First-principles data

Calculations on Mg substituting for Si (site 1 of 5) in Si5C [C2/m] (1 in 20) with PET-OMAD-S (machine-learned potential) yield a substitution energy E_sub of 1.17 eV.

With DFT (r2SCAN), we obtain for a Ni dopant on a Ti site (Ni(Ti)) (site 1 of 2) in rhombohedral ordered Ba0.5Sr0.5TiO3 [R3m, No. 160] (1 out of 8) a substitution energy E_sub of 8.58 eV.

Calculations on a Mo dopant on a W site (Mo(W)) in a sheet of WTe2 (1 out of 12) with DFT (PBE) yield a substitution energy E_sub of -0.62 eV.

Calculations on a C dopant on a N site (C(N)) (site 2 of 4) in monoclinic GeSi2N4 [P2_1/m, No. 11] (1 out of 16) with MACE-MPA-0 (machine-learned potential) yield a substitution energy E_sub of 2.76 eV.